Task: estimate the HSE06 ΔSCF on r²SCAN+rVV10 geometries result for a surface Al atom (bonded to 3 N, and to C of the adsorbate; 0.2 Å above the adsorbate-free surface's top heavy atom) beside reacted GaEt3 (split into C4H10Ga (on Al and N) and C2H5 (on Al)) on bare AlN(10-10) (coverage 1.08 per nm²) (remark: its lab check passed, but had no case like this; other products may be lower).
Answer: core-level Al 2p3/2 binding-energy shift (relative to the substrate's own line) -0.62 eV

Task: estimate the PBEsol ΔSCF on r²SCAN+rVV10 geometries result for an Al atom (in C4H10AlO; bonded to O and C, and to 3 O of the surface) of the adsorbed product of the step O-H* + AlMe2(OiPr) → O-AlMe(OiPr)* + CH4 on hydroxylated (001) face of monoclinic-phase ZrO2 bearing 7.5 bridging OH groups per square nanometer (surface coverage 0.93 nm⁻²) (remark: not checked against measurements; the product may have lower forms).
Answer: core-level Al 2p3/2 binding-energy shift (relative to Al bonded to O and 2 C in gaseous AlMe2(OiPr)) -1.20 eV

Q: What does HSE06 ΔSCF on r²SCAN+rVV10 geometries give for an Al atom (bonded to 3 Cl, and to 2 O of the surface) of intact adsorbed AlCl3 on hydroxylated wurtzite ZnO(0001), with 5.6 bridging OH per nm² (coverage 0.92 per nm²) (remark: not checked against measurements; the slab has an unscreened polarization field; partly dissociated, with a bond stretched by over 18%; at best metastable, as a reacted form is lower; a bond of the surface opens)?
A: The core-level Al 2p3/2 binding-energy shift (relative to Al bonded to 3 Cl in gaseous AlCl3) is -4.80 eV.

Task: estimate the r²SCAN ΔSCF on r²SCAN+rVV10 geometries result for a surface Al atom (bonded to 5 O, and to O of the adsorbate; 1.6 Å below the adsorbate-free surface's top heavy atom; one of 2 alike) beside reacted acetylacetone (enol) (split into C5H7O2 (on Al) and H (on O)) on hydroxylated α-Al2O3(1-102), with 4.1 terminal OH and 4.1 bridging OH per nm² (coverage 0.82 per nm²) (remark: other products may be lower).
Answer: core-level Al 2p3/2 binding-energy shift (relative to the substrate's own line) 0.53 eV, initial-state part of the Al 2p3/2 shift (relative to the substrate's own line) 0.38 eV and final-state (screening) part of the Al 2p3/2 shift (relative to the substrate's own line) 0.15 eV

Q: What does HSE06 ΔSCF on r²SCAN+rVV10 geometries give for an Al atom (bonded to 3 Cl, and to O of the surface) of intact adsorbed AlCl3 on clean monoclinic HfO2(-111) slab (surface coverage 0.76 nm⁻²) (remark: not checked against measurements)?
A: The core-level Al 2p3/2 binding-energy shift (relative to Al bonded to 3 Cl in gaseous AlCl3) is -2.73 eV.

Task: estimate the HSE06 ΔSCF on r²SCAN+rVV10 geometries result for an Al atom (bonded to 3 Cl, and to O of the surface) of intact adsorbed AlCl3 on α-cristobalite SiO2(101) with 4.9 Si-H groups per nm² (surface coverage 0.61 nm⁻²) (remark: not checked against measurements).
Answer: core-level Al 2p3/2 binding-energy shift (relative to Al bonded to 3 Cl in gaseous AlCl3) -2.01 eV

Q: What does RPBE ΔSCF on r²SCAN+rVV10 geometries give for an Al atom (bonded to C and 2 Cl, and to 3 Ru of the surface) of intact adsorbed AlMeCl2 on bare Ru(0001) (coverage 0.99 per nm²) (remark: not checked against measurements; at best metastable, as a reacted form is lower)?
A: The core-level Al 2p3/2 binding-energy shift (relative to Al bonded to C and 2 Cl in gaseous AlMeCl2, after adding the adsorbate-free surface's work function) is -3.43 eV.

Task: estimate the r²SCAN ΔSCF on r²SCAN+rVV10 geometries result for an Al atom (bonded to O and 2 C, and to 2 Ni of the surface) of intact adsorbed AlMe2(OiPr) on clean NiSi(010) slab (Miller indices referred to the Pnma cell with b shortest) (surface coverage 0.44 nm⁻²) (remark: not checked against measurements; the thin slab distorts; the surface is metastable, as it has a lower form; at best metastable, as a reacted form is lower).
Answer: core-level Al 2p3/2 binding-energy shift (relative to Al bonded to O and 2 C in gaseous AlMe2(OiPr), after adding the adsorbate-free surface's work function) -1.59 eV, initial-state part of the Al 2p3/2 shift (relative to Al bonded to O and 2 C in gaseous AlMe2(OiPr), after adding the adsorbate-free surface's work function) 1.12 eV and final-state (screening) part of the Al 2p3/2 shift (relative to Al bonded to O and 2 C in gaseous AlMe2(OiPr), after adding the adsorbate-free surface's work function) -2.71 eV